YCoRuP2 in #22
functional: GGA-PBEsol
density of states within about 0.4 eV of the Fermi level: 0.505 states/eV per atom
highest zone-centre vibration of the computed cell: 439.5 cm⁻¹
energy of mixing from YCo2P2 and YRu2P2 in the I4/mmm structure: 38.44 meV/atom

Ba2BiSbO6 in #148
functional: GGA-PBEsol
remark: without LO-TO splitting
top optical phonon: 665 cm⁻¹